{"compound": "ordered Hf0.5Zr0.5O2", "space_group": "Pc", "system": "F_O-N_O complex, polar orthorhombic phase, Hf and Zr in alternate (001) planes, charge -1, spin 1/2, on the O site with 1 Hf and 2 Zr at a mean 2.11 Å and the O site with 2 Hf and 2 Zr at a mean 2.19 Å, about C1 symmetry, nucleus: Hf with 7 O at 2.05 to 2.26 Å, 3.24 Å from the atom with the most spin", "method": "PBEsol on HSE06 geometries", "remark": "hardly checked against measurements for such a metal; the isotropic part lacks core polarization", "Hf-177 isotropic HFCC [MHz]": -3.48, "¹⁷⁷Hf anisotropic hyperfine parameter b (A∥ = a + 2b) [MHz]": 3.12}
{"compound": "HfO2", "space_group": "Pca21", "system": "Sc on Hf's site next to Ta on Hf's site, charge -1, spin 1/2, about C1 symmetry, nucleus: Hf with 7 O at 2.03 to 2.26 Å, 3.41 Å from the atom with the most spin", "method": "r2SCAN on HSE06 geometries", "remark": "hardly checked against measurements for such a metal; the electron may be partly the host's own; the isotropic part lacks core polarization", "Hf-177 isotropic HFCC [MHz]": 5.23, "¹⁷⁷Hf anisotropic hyperfine parameter b (A∥ = a + 2b) [MHz]": -0.26}
{"compound": "HfSiO4", "space_group": "I41/amd", "system": "F on O's site next to N on O's site, charge -1, spin 1/2, about Cs symmetry, nucleus: Hf with 1 N at 2.08 Å, 6 O at 2.11 to 2.32 Å and 1 F at 2.29 Å, 3.37 Å from the atom with the most spin", "method": "DD-PBE0 on HSE06 geometries", "remark": "this charge is never the stable one; the isotropic part lacks core polarization", "Hf-177 isotropic HFCC [MHz]": 31.5, "¹⁷⁷Hf anisotropic hyperfine parameter b (A∥ = a + 2b) [MHz]": 1.59}
{"compound": "2H-aluminum nitride", "system": "Hf_Al-O_N complex, charge -1, spin 1/2, about Cs symmetry, nucleus: Hf with 1 O at 2.08 Å and 4 N at 2.09 to 2.84 Å, part of the defect and with the most spin", "method": "DD-PBE0 on HSE06 geometries", "remark": "hardly checked against measurements for such a metal; the orbital term is left out, and may be large; the isotropic part lacks core polarization", "Hf-177 isotropic HFCC [MHz]": 10.3, "¹⁷⁷Hf anisotropic hyperfine parameter b (A∥ = a + 2b) [MHz]": -12.0}
{"compound": "monoclinic ZrO2", "space_group": "P21/c", "system": "Hf on Zr's site next to Y on Zr's site, charge +1, spin 1, about C1 symmetry, nucleus: Hf with 7 O at 2.04 to 2.26 Å, part of the defect, 3.83 Å from the atom with the most spin", "method": "PBEsol on HSE06 geometries", "remark": "the isotropic part lacks core polarization", "Hf-177 isotropic HFCC [MHz]": -0.25, "¹⁷⁷Hf anisotropic hyperfine parameter b (A∥ = a + 2b) [MHz]": 0.03}
{"compound": "alpha-aluminum oxide", "space_group": "R-3c", "system": "Hf_Al-O_i complex, charge +2, spin 1/2, about C1 symmetry, nucleus: Hf with 7 O at 1.98 to 2.45 Å, part of the defect, 2.45 Å from the atom with the most spin", "method": "DD-PBE0 on HSE06 geometries", "remark": "the isotropic part lacks core polarization", "Hf-177 isotropic HFCC [MHz]": -3.67, "¹⁷⁷Hf anisotropic hyperfine parameter b (A∥ = a + 2b) [MHz]": -0.31}